Crystal; Space group; Theory; Shear modulus [GPa]; Young's modulus [GPa]
rhombohedral MgAl2As2; No. 166; r2SCAN; 41; 103
rhombohedral V3Ru3Os2CuGe; No. 160; r2SCAN; 122; 320
LiRu7Rh4; P-6m2; PBEsol; 122; 314
cubic Hf6Tl2O; No. 225; r2SCAN; 50.8; 135
trigonal Tl2VO4; No. 164; r2SCAN+U; 22; 58
hexagonal MoAlB4; No. 191; r2SCAN; 145; 362
LiYMgMoN4; Pc; r2SCAN; 30; 82
Zr3Nb4In; P4/mmm; r2SCAN+rVV10; 34.7; 95.4
orthorhombic TlCuHfSe3; No. 63; r2SCAN+rVV10; 27; 68
tetragonal Ta4ReSi3; No. 140; PBEsol; 123; 317
CaSc3O3N; Pm-3m; r2SCAN; 127; 308
orthorhombic Cu3TaSe2S2; No. 35; r2SCAN; 26; 64
monoclinic Al2V4O13; No. 12; r2SCAN+U; 75; 194
monoclinic Ni4SiB; No. 11; r2SCAN; 70; 191
hexagonal MnNb3Se6; No. 182; r2SCAN; 45; 109
cubic NaSr6Mg23; No. 225; r2SCAN; 18; 45